DFT results

r2SCAN+U run on Ca2CoSi2O7 (P-421m, no. 113), (100) slab, terminated by O over Ca finished: atom-projected moment m of the Co atoms closest to the surface = 2.41 μ_B